Simulation summary

We ran r²SCAN on tetragonal Fe1 Mn1 Sc1 Si2 in I-4m2, tetragonal and found that its interband ε2 (0.5 eV) is 35, its interband ε2 (0.75 eV) is 41, its interband ε2 (1 eV) is 37, its interband ε2 (1.25 eV) is 28, its interband ε2 (1.5 eV) is 24 and its interband ε2 (2 eV) is 17.